GdAuAs2 (space group Pnma) by DFT-r2SCAN (remark: metallic, and in good metals electrons carry most of the heat) → K/μ 1.94, longitudinal sound velocity v_L 3.64 km/s, transverse sound velocity 2.01 km/s, v_m 2.24 km/s, Θ_D 242 K, κ_ph,min 0.56 W/m-K
Cu1 S3 Sc1 Sn1 (space group Cmc21) by DFT-r2SCAN → mean atoms-in-molecules (AIM) charge on Cu 0.47 e, mean atoms-in-molecules (AIM) charge on Sc 1.84 e, mean atoms-in-molecules (AIM) charge on Sn 1.14 e, mean atoms-in-molecules (AIM) charge on S -1.15 e
Co1 Mg1 Zn1 (space group Imma) by DFT-r2SCAN → modulus of rigidity (G) 54.8 GPa, Young's modulus 138 GPa, Poisson coefficient 0.26, mass per unit volume 5.70 g/cc, bulk modulus (K) 94.9 GPa, universal anisotropy factor A_U 0.37
Br6 In1 Ti1 Tl2 (space group P-1) by r2SCAN+U+rVV10 → E_form -1.1 eV atom⁻¹
Cu1 Pd1 Rh1 Se4 (space group Imma) by DFT-r2SCAN → worst-axis resistivity scaling figure of merit ρ_0 × λ 77.0 ×10⁻¹⁶ Ω m²
DyCuSn (space group P63mc) by DFT-r2SCAN → principal EFG component V_zz at the Cu site 0.23 ×10²¹ V/m², quadrupole asymmetry parameter for copper 0.00, magnitude of the Cu quadrupole coupling constant 1.22 MHz, highest pure quadrupole resonance frequency of copper 0.611 MHz, principal EFG component V_zz at the Sn site 7.49 ×10²¹ V/m², quadrupole asymmetry parameter for tin 0.00
Ag1 Br6 K1 Tl1 (space group C2) by r2SCAN+rVV10 → E_form -0.8 eV atom⁻¹
B1 Co1 Y1 (space group P4/nmm) by r2SCAN+rVV10 → worst-axis resistivity scaling figure of merit ρ_0 × λ 17.1 ×10⁻¹⁶ Ω m²
B2 Mo1 O12 Pb6 (space group Cmcm) by r2SCAN+rVV10 → boron 2p occupation number per atom 1.0, normalized first moment of the occupied B 2p projected density of states about the VBM -5.14 eV, oxygen 2p occupation number per atom 4.9, normalized first moment of the occupied O 2p projected density of states about the VBM -3.30 eV
Au4 Ba2 Ga1 Si3 (space group P-4m2) by DFT-r2SCAN → hyperbolic bandwidth 0.00 eV, mean interband ε″ (800–2500 nm) 26
F3 In2 (space group C2/m) by DFT-r2SCAN → bulk modulus K 37 GPa
Cu1 Nb1 Rh1 Ta1 (space group Pmmm) by DFT-r2SCAN → Im ε_inter at ħω = 3 eV 14, Im ε_inter at ħω = 5 eV 11